DFT results

RuCu in P4mm by vdW-DF -> E_f 0.22 eV/atom
MoSbBi in I4/mmm, pressure: 2 GPa by LDA -> volume per atom 23.7 A^3/atom
Hf5Co in P4/mmm by BEEF-vdW -> electronic DOS in a window of about ±0.2 eV centered on the Fermi energy 1.114 states/eV per atom, arithmetic mean of the Voigt and Reuss shear moduli 52.54 GPa, polycrystalline Young's modulus (Hill) 137.5 GPa, stiffness matrix element C11 211.1 GPa, stiffness matrix element C12 65.73 GPa, stiffness matrix element C13 91.97 GPa
Ba2La2O2Se3 in C2/m by r2SCAN+D3(BJ)-ATM (remark: doubtful: it includes the strain energy of another functional's geometry) -> E_f -2.82 eV/atom
ordered Cd0.5Mg0.5S0.75Se0.25 in Pmm2 by r²SCAN (remark: without LO-TO splitting) -> highest-frequency Γ mode without LO–TO splitting 372 cm^-1
MgAl2O4 spinel in Fd-3m, -3% biaxial strain in the (110) plane by GGA-PBEsol -> elastic strain energy 22.05 meV/atom, average in-plane stress (σxx + σyy)/2 (tensile > 0) -12.22 GPa
Al3B2As5 in Imm2 by HSE -> theoretical min. direct gap 1.492 eV
Na2MnI5Br in I4mm by GGA-PBEsol (remark: without LO-TO splitting) -> highest-frequency Γ mode without LO–TO splitting 253 cm^-1
CuNb2Sb3 in P-4m2, +1.5% strain along the [001] axis, no transverse cell relaxation by r2SCAN+SOC -> electronic DOS in a window of about ±0.2 eV centered on the Fermi energy 0.567 states/eV per atom, elastic strain energy 3.207 meV/atom, uniaxial stress σ (positive in tension) 3.318 GPa
HgF in I4/mmm by vdW-DF3-opt2 -> lowest optical-branch frequency at the BZ center (negative for an imaginary mode) 44.44 cm^-1
La2Se3 in C2/c by GGA-PBEsol -> volume per atom 33.5 A^3/atom
ScMo5 in P4/mmm by LDA -> electronic DOS in a window of about ±0.4 eV centered on the Fermi energy 0.806 states/eV per atom
ScCo2Zr in Fm-3m by r²SCAN -> E_f -0.38 eV/atom
TiSi3C4 in Amm2, +2.25% strain applied along the [010] axis by DD-r2SCANH -> theoretical min. direct gap 2.459 eV
ordered In0.2Ga0.2Al0.6As in Imm2 by PET-OMAD-S (machine-learned potential) -> arithmetic mean of the Voigt and Reuss shear moduli 32.65 GPa, polycrystalline Young's modulus (Hill) 83.67 GPa, Poisson's ratio (Hill) 0.281, HV (empirical estimate) 4.931 GPa, polycrystalline longitudinal sound velocity 4.907 km s⁻¹, vt (polycrystal) 2.708 km s⁻¹
ordered In0.25Ga0.5Al0.25As in Cm by r²SCAN -> average distance from the As site to its 4 nearest neighbors 2.504 Å